* 4H-silicon carbide, Be_C, 4H phase, carbon k position, q = -2, 1×10²⁶ defects/m³, orientation-averaged, no scattering by free electrons or holes: r2SCAN + T-matrix and Boltzmann transport (remark: this method missed its lab check on dopants that give free carriers; the change in the bonds probably reaches beyond the atoms calculated) lattice thermal conductivity κ_L at 300 K in the mass-only approximation for defect scattering 426 W m⁻¹ K⁻¹